Calculated properties

rhombohedral lanthanum indium aluminum oxide (La8InAl7O24) [R-3], non-spin-polarized | r2SCANh | theoretical density: 6.64 g/cc
tetragonal Ag8Mg16Ga7SbTe32 [I-42m], non-spin-polarized | HSEsol | theoretical density: 4.86 g/cc
NaCl-type dysprosium monosulfide | r2SCAN meta-GGA | theoretical density: 7.75 g/cc | formation energy ΔEcp relative to the most competing phases: -36 meV/atom | total DOS at the Fermi energy: 0.42 per eV per atom
orthorhombic Yb-Zn compound YbZn2 [Imma] | r2SCAN meta-GGA | theoretical density: 8.58 g/cc | formation energy ΔEcp relative to the most competing phases: -43 meV/atom | cohesive energy of the solid: 2.04 eV atom⁻¹ | total DOS at the Fermi energy: 0.85 per eV per atom
Ta3V7Si6 [Cm] | DFT (PBEsol) | theoretical density: 8.16 g/cc | formation energy ΔEcp relative to the most competing phases: 31 meV/atom | total DOS at the Fermi energy: 0.54 per eV per atom
tetragonal GaTe (gallium telluride) [I4/mmm] | DFT (PBEsol) | theoretical density: 6.72 g/cc | formation energy ΔEcp relative to the most competing phases: 128 meV/atom | total DOS at the Fermi energy: 0.33 per eV per atom; vs experiment: GaTe (monoclinic, C2/m): density 5.44 g/cm³
hexagonal actinium platinum telluride (Ac4Pt3Te) [P6_3/mmc] | r2SCAN meta-GGA | theoretical density: 10.41 g/cc | formation energy ΔEcp relative to the most competing phases: -2 meV/atom | cohesive energy of the solid: 5.59 eV atom⁻¹ | total DOS at the Fermi energy: 0.18 per eV per atom
cubic indium tin nitride (In31SnN32) [Pm-3m] | r2SCAN meta-GGA | theoretical density: 8.45 g/cc | formation energy ΔEcp relative to the most competing phases: 176 meV/atom | cohesive energy of the solid: 3.53 eV atom⁻¹ | total DOS at the Fermi energy: 0.04 per eV per atom
monoclinic tantalum vanadium carbide (Ta2V2C3) [C2/m] | revTPSS | theoretical density: 10.63 g/cc | total DOS at the Fermi energy: 0.56 per eV per atom
trigonal InSbSi2Te6 [P312] | r2SCAN+rVV10 | theoretical density: 5.52 g/cc | formation energy ΔEcp relative to the most competing phases: -1 meV/atom | cohesive energy of the solid: 3.23 eV atom⁻¹
rhombohedral Sc2TeI2 [R-3m] | r2SCAN+D4 | theoretical density: 5.09 g/cc | formation energy ΔEcp relative to the most competing phases: 13 meV/atom | total DOS at the Fermi energy: 0.52 per eV per atom
orthorhombic Ti-Co-Cu compound Ti6Co5Cu [Immm] | r2SCAN meta-GGA | theoretical density: 6.60 g/cc | formation energy ΔEcp relative to the most competing phases: 27 meV/atom | cohesive energy of the solid: 4.97 eV atom⁻¹ | total DOS at the Fermi energy: 0.64 per eV per atom
trigonal V-Fe compound V2Fe7 [P-3m1] | r2SCAN meta-GGA | theoretical density: 7.59 g/cc | formation energy ΔEcp relative to the most competing phases: -2 meV/atom | cohesive energy of the solid: 4.78 eV atom⁻¹ | total DOS at the Fermi energy: 0.40 per eV per atom
tetragonal Ti5SiSb2 [I4/mcm] | DFT (PBEsol) | theoretical density: 6.30 g/cc | formation energy ΔEcp relative to the most competing phases: -47 meV/atom | total DOS at the Fermi energy: 0.88 per eV per atom
tetragonal Mg-Zr-In compound MgZrIn2 [I4/mmm] | r2SCAN+rVV10 | theoretical density: 6.58 g/cc | formation energy ΔEcp relative to the most competing phases: 99 meV/atom | cohesive energy of the solid: 3.56 eV atom⁻¹ | total DOS at the Fermi energy: 0.48 per eV per atom
Be15CoS16 [I-43m] | r2SCAN meta-GGA | theoretical density: 2.49 g/cc | formation energy ΔEcp relative to the most competing phases: 11 meV/atom | cohesive energy of the solid: 4.56 eV atom⁻¹